Within PBE+D3(BJ), AsAl₂B₃N₆ [Amm2] is found to have an electronic density of states near the Fermi level (within about 0.4 eV) of 0.282 states/eV per atom.
CdCoO₂ (cadmium cobalt oxide) [P-4m2] ([110] axis strained uniaxially by +0.5%) was studied in PBEsol (remark: doubtful), where its electronic density of states near the Fermi level (within about 0.4 eV) equals 0.501 states/eV per atom.